Computed values

crystal  space group  case  functional  remark  defect formation energy [eV]
La₃MoO₆  R3̄  neutral Mo vacancy (V_Mo) (site 1 of 2), 40-atom cell, chemical potentials of the pure elements  DFT-r2SCAN  not the ground state; doubtful: two programs disagree under PBEsol  0.37
Ta7NbC4  P3m1  neutral Ta vacancy (site 7 of 7), 48-atom cell, from the pure elements  GAM  doubtful: it includes the strain energy of another functional's geometry  5.99
In4Ga3As6Sb  R3m  neutral Ga vacancy (next to 3 As and 1 Sb), 42-atom cell, from the pure elements  TM  doubtful: it includes the strain energy of another functional's geometry  2.83
In₅Ga₂As₇  R3m  neutral As vacancy (V_As) (site 3 of 7), 42-atom cell, chemical potentials of the pure elements  r2SCAN+D3(BJ)-ATM  doubtful: it includes the strain energy of another functional's geometry  2.73
Lu4Rh7Ge6  Im-3m  neutral Lu interstitial, 34-atom cell, from the pure elements  r2SCAN+SOC  doubtful: it includes the strain energy of another functional's geometry  4.03
Zr₆PtGe₂  P31m  neutral interstitial Pt (Ptᵢ), 27-atom cell, chemical potentials of the pure elements  DFT-r2SCAN  -  -0.40
V2ReMoS8  Pmm2  neutral Mo interstitial, 24-atom cell, from the pure elements  TM  doubtful: it includes the strain energy of another functional's geometry  2.24
Cd5B3O9Cl  Cm  neutral Cd vacancy (next to 2 Cl and 4 O), 36-atom cell, from the pure elements  DFT-HSE06  doubtful: it includes the strain energy of another functional's geometry  5.87